Computed values

KAgY2Br8 (P2/m) was studied in r²SCAN+rVV10, where its ΔE_hull equals 56 meV per atom, its cohesive energy E_c equals 3.84 eV/atom and its density ρ equals 4.08 g/cm³.
monoclinic Sn2Se3S (Pm) was studied in r²SCAN+rVV10, where its K/μ equals 1.62, its P-wave velocity V_P equals 3.31 km s⁻¹, its sound velocity v_T (shear mode) equals 1.92 km s⁻¹, its average elastic wave velocity v_m equals 2.13 km s⁻¹, its Θ_D equals 216 K and its κ_ph,min equals 0.46 W/m·K.
Within r2SCAN, tetragonal CaNiGeH (P4/nmm) is found to have a calculated band gap E_g of 0.00 eV.
tetragonal Sc5Ni4Au intermetallic (P4/mmm) was studied in r2SCAN, where its enthalpy of formation equals -0.54 eV/atom.
monoclinic scandium sulfide (Sc5S6) (C2/m) was studied in r2SCAN, where its optical reflectivity R at 450 nm equals 15 %, its optical reflectivity R at 550 nm equals 6 %, its optical reflectivity R at 633 nm equals 19 % and its optical reflectivity R at 650 nm equals 27 %.
monoclinic Cr2NiRh6 intermetallic (C2/m) was studied in r2SCAN, where its Bader partial charge averaged over Cr sites equals 0.99 e, its Bader partial charge averaged over Ni sites equals 0.02 e and its Bader partial charge averaged over Rh sites equals -0.33 e.
Within r2SCAN, Ca2ZnGa2 (C2/m) is found to have an enthalpy of formation of -0.49 eV/atom.
monoclinic rubidium lanthanum cerium sulfide (Rb3LaCe2S6) (C2/m) was studied in r²SCAN+rVV10, where its n(Ce 4f) per atom summed over filled states equals 1.2, its band center ε_4f − E_VBM of occupied Ce states equals -0.32 eV, its n(S 3p) per atom summed over filled states equals 4.9 and its band center ε_3p − E_VBM of occupied S states equals -3.00 eV.
La4SnSi (P21/m) was studied in r2SCAN, where its density ρ equals 6.21 g/cm³.
monoclinic rubidium barium tantalum oxide (RbBaTaO4) (P21/m) was studied in r²SCAN+rVV10 shifted to the HSE06 gap, where its long-wavelength refractive index equals 1.63, its ε_inf equals 2.65, its refractive index n (λ = 589 nm) equals 1.65, its long-wavelength birefringence equals 0.041, its birefringence at 589 nm equals 0.044 and its Abbe number equals 45.
Within r²SCAN+U, rhombohedral nickel rhodium fluoride (NiRhF6) (R-3) is found to have an effective density of states for holes at T = 300 K of 1.9e+21 cm^-3, a VB1–VB2 splitting in the spin channel of the VBM of 0.00 eV and a ΔE to VB top of opposite spin of 0.16 eV.
Within r²SCAN+rVV10, trigonal rubidium lithium lead chloride (RbLiPbCl6) (P312) is found to have an enthalpy of formation of -1.50 eV/atom.
Within r2SCAN, monoclinic Ba2P6O17 (P21/c) is found to have a Bader partial charge averaged over Ba sites of 1.75 e, a Bader partial charge averaged over P sites of 3.88 e and a Bader partial charge averaged over O sites of -1.57 e.
Within HSE06, orthorhombic sodium barium niobium oxide (Na2BaNb2O7) (Imm2) is found to have a calculated minimum direct energy gap of 4.48 eV and a calculated energy gap including spin-orbit interaction of 3.86 eV.
Within r²SCAN+rVV10 shifted to the HSE06 gap, orthorhombic rubidium mercury selenide (RbHgSe) (Pmm2) is found to have a calculated absorption onset relative to the band gap of 0.38 eV, a direct-transition absorption onset at α = 10 × 10⁴ cm⁻¹ of 3.23 eV, an α_dir(589 nm) of 0.00 per μm and an ideal solar cell efficiency for a 0.5 μm thick absorber with direct absorption only of 7.2 %.
Within r2SCAN, rhombohedral MgIr4Ga3 intermetallic (R-3m) is found to have a bulk elastic modulus of 227 GPa.